Crystal; Space group; System; experiment; Functional; Remark; Average electron effective mass [m_e]
C8H8I4; P21/c; +1% uniaxial strain along [010]; -; r²SCAN; -; 1.77
elemental nitrogen; P6₃/mmc; biaxially strained by -2% in the (0001) plane; -; GLLB-SC; doubtful: the differences between the cells may be largely numerical noise or rounding; 2.17
Mg₅HgSTe₅; Pmm2; -; -; MVS; -; 0.27
CsSrBi; P4/nmm; at p = 3 GPa; -; SG4; -; 0.17
NaCaLuH₆; P-6; +1.6% (11-20) biaxial strain, out-of-plane dimension fixed; -; BEEF-vdW; -; 1.10
Li₂BaGeS₃Se; Cm; -; -; GGA-PBEsol; -; 0.41
Rb₂NaFeBr₆; Fm-3m; -; -; r²SCAN; "not the ground state; doubtful"; 2.85
C₄H₉PO₄S; Pc; +3% strain along the [001] axis, no transverse cell relaxation; -; r²SCAN+rVV10; doubtful; 3.29
AgZnGaS₃; Cm; +2% (001) biaxial strain, out-of-plane dimension fixed; -; HSE06; -; 0.19
magnesium scandium sulfide; R-3m; [11-20]–[1-100] shear strain: +3.6%; -; HSE06+D3(BJ); -; 1.51
ordered CdMnS₀.₅Se₁.₅; P1; +2.4% strain along the [001] axis, no transverse cell relaxation; -; AK13; -; 0.36
beta-stannous sulfide; Cmcm; biaxially strained by +2% in the (010) plane; unstrained SnS (Pnma): electron mass 0.45 m_e (density-of-states, approximate); LMBJ; -; 0.27